DFT results

r2SCAN+D4 gives HSiAsO3 (Pnma, No. 62) a V/N of 14.0 Å^3/atom.